Hg₂Cd₃Te₅ [R3m] (+1% biaxial strain parallel to (112̄0)) was studied in PBEsol, where its cell volume per atom equals 35 Å3/atom.